Crystal; Space group; Theory; net magnetization [μB per atom]
ZnCsBO3; P213; HSE06 hybrid DFT; 0.00
pyrite-type NiS2; -; r2SCAN meta-GGA; 0.00
1T-HfS2; P-3m1; r2SCAN+rVV10; 0.00
Bi3S4; P21/m; r2SCAN meta-GGA; 0.00